Calculated properties

bare W(110), ordered monolayer of the carboxylic acid C11H5F17O2 (R-COOH → RCOO* + ½ H2, R = 1H,1H,2H,2H-perfluorodecyl), 2.83 molecules per nm², 1 per cell by rev-vdW-DF2 (remark: not checked against measurements; a carboxylate has bent over, and binds through its carbon too) → reaction energy per molecule (from the uncoated surface and the gas, negative if favourable) -2.83 eV, reaction energy per area (from the uncoated surface and the gas, negative if favourable) -8.0 eV/nm²